According to PET-MAD-S 1.6 (machine-learned potential), Fr₂RbH₃ (francium rubidium hydride) (space group No. 139) has a bulk modulus of 13 GPa. At the SevenNet-l3i5 (machine-learned potential) level, barium hexafluoropalladate (space group No. 225) shows a bulk modulus of 39 GPa. At the HSE level, Ca₂LaAlN (calcium lanthanum aluminum nitride) (space group No. 123) shows a bulk modulus of 58 GPa. According to MACE-MPA-0 (machine-learned potential), Ba₃O₂Se (space group No. 164) has a bulk modulus of 49 GPa.